DFT results

ZrTa4C5 (space group R-3m) by PET-MAD-S 1.6 (machine-learned potential) -> elastic stiffness coefficient c44 203.3 GPa, polycrystalline Poisson's ratio ν (Hill average) 0.250, vL (polycrystal) 5.932 km/s, polycrystalline shear wave velocity 3.423 km/s, elastic Debye temperature θD 501.7 K [observed: ZrTa4C5 (Fm-3m): Poisson's ratio 0.212 (298 K, about 89% dense)]
Cd5HgS3Te3 (space group P3m1) by PET-MAD-S 1.6 (machine-learned potential) -> elastic stiffness coefficient c44 8.10 GPa, polycrystalline Poisson's ratio ν (Hill average) 0.377, vL (polycrystal) 3.276 km/s, polycrystalline shear wave velocity 1.455 km/s, elastic Debye temperature θD 157.1 K
α-Ti (space group P63/mmc) by GFN1-xTB (tight binding) -> elastic stiffness coefficient c44 46.85 GPa, polycrystalline Poisson's ratio ν (Hill average) 0.337, vL (polycrystal) 7.230 km/s, polycrystalline shear wave velocity 3.587 km/s, elastic Debye temperature θD 454.9 K [observed: C44 46.5 GPa (single crystal), Poisson's ratio 0.34 (hcp), longitudinal speed of sound 6260 m/s (293 K), transverse speed of sound 3092 m/s (hcp, polycrystal), Debye temperature 420 K (hcp, determined near 4 K)]
In8PAs7 (space group I-42m) by MACE-MPA-0+D3(BJ) (machine-learned potential) -> elastic stiffness coefficient c44 32.69 GPa